Calculated properties

GGA-PBEsol predicts that the potassium chromium hydride K₃CrH₆ (Fm3̄m) has a shear modulus (Hill average) of 15.42 GPa, a Young's modulus (Hill average) of 38.42 GPa, an elastic constant C11 of 56.69 GPa, an elastic constant C12 of 9.45 GPa, an elastic constant C44 of 11.51 GPa and a largest spin moment on one atom of 2.219 μB.
GGA-PBEsol gives Co₆Ge₂Si (P6̄2m) a volume of 11 Å³ per atom.
PET-MAD-S 1.6 (machine-learned potential) gives ScSnGe2 (Cmcm) (remark: doubtful: the cell and its end members may not have kept one structure) an energy of mixing from ScGe3 and ScSn3 in the P63/mmc structure of 11.50 meV/atom.
SOGGA predicts that a neutral Ru-on-Zr antisite (next to 6 Ni, 1 Ru, 5 V and 4 Zr) in Zr4V4RuNi3 (Amm2) (36-atom cell) has a density of states within about 0.4 eV of the Fermi level of 1.118 states/eV per atom.
r²SCAN gives the intermetallic IrCoAl₂ (110) surface (P4/mmm) (6.2 Å thick film) a calculated band gap of 0.0 eV.
GGA-PBEsol predicts that AlGaInO₆Sc (R3) has a static dielectric constant of 15.
r²SCAN predicts that a neutral C interstitial in Hf4Cr2CN5 (P-3m1) (48-atom cell, from the pure elements) (remark: doubtful: it includes the strain energy of another functional's geometry) has a formation energy of 3.9 eV.
SevenNet-l3i5 (machine-learned potential) gives neutral Ru on the Al site (RuAl) (next to 4 Al and 4 Ru) in intermetallic TiRuAl₂ (F4̄3m) (32-atom supercell, referenced to the pure elements) a formation energy of 0.3 eV.
AM05 predicts that a neutral Au vacancy (VAu) (site 1 of 3) in intermetallic Ni₃Au₃InSn₅ (P3m1) (36-atom supercell, referenced to the pure elements) (remark: doubtful: it includes the strain energy of another functional's geometry) has a formation energy of 1.2 eV.
GGA-PBEsol gives a slab model of the (100) surface of zirconium nitride Zr₄N₅ (around 11 Å in thickness) a density of states within about 0.2 eV of the Fermi level of 0.156 states/eV per atom.
DFT-LDA predicts that a neutral S vacancy (VS) (site 6 of 6) in In₂Li₂S₆Si (Cc) (44-atom supercell, referenced to the pure elements) (remark: doubtful: it includes the strain energy of another functional's geometry) has a formation energy of 2.5 eV.
AM05 predicts that the lead tin sulfide PbSn₄S₅ (I4) (remark: doubtful: it includes the strain energy of another functional's geometry) has a formation energy of -0.5 eV per atom.
HSE gives the (100) surface plane of thallium copper bismuth chloride TlCuBiCl₆ (C2) (10.4 Å thick film) a largest spin moment on one atom of 0.677 μB.
PET-MAD-S 1.6 (machine-learned potential) predicts that SnGeSi5C (I-4) has a bulk modulus of 94 GPa.
DFT-LDA predicts that Sn-site Bi (BiSn) (site 1 of 4) in ordered Sn₀.₂₅Si₀.₂₅Ge₀.₅ (P3m1) (on 1 of 12 sublattice sites) (remark: doubtful: it includes the strain energy of another functional's geometry) has a substitution energy of 1.1 eV.
r²SCAN gives Ga₄NP₃ (P3m1) a lattice constant a of 3.696 Å, a lattice constant c of 12.15 Å, a density of 4.457 g/cm³, a mean distance to the nearest neighbour of 2.204 Å and a shortest distance between two atoms of 1.961 Å.
GGA-PBEsol predicts that a neutral Ag vacancy (site 2 of 2) in NaAg2SbBr6 (R3) (30-atom cell, from the pure elements) has a formation energy of 0.5 eV.
r²SCAN+rVV10 gives the ordered Hg₀.₅Zn₀.₅Te (100) surface (Pna2₁) (7.7 Å thick film) an electron affinity of 3.9 eV.
GGA-PBEsol gives Ag₃AlGa₂S₅Se (P1) an electron effective mass of 0.15 electron masses.
PBEsol+DMFT predicts that intermetallic WCo₂Pt (Cmcm) has a calculated band gap of 0.0 eV.
HSE predicts that intermetallic CaMg₂Zn₉ (C2/m) has a density of states within about 0.4 eV of the Fermi level of 0.239 states/eV per atom.
GGA-PBEsol gives In substituting for Ge in Ti2Ge (I4/mcm) (1 in 8) a density of states within about 0.4 eV of the Fermi level of 0.755 states/eV per atom.
WC predicts that BaCa2Br6 (P-31m) has a calculated smallest direct gap of 4.622 eV.
PET-MAD-S 1.6 (machine-learned potential) gives Hf2TiRh3 (P4/mmm) a formation energy of -0.8 eV per atom.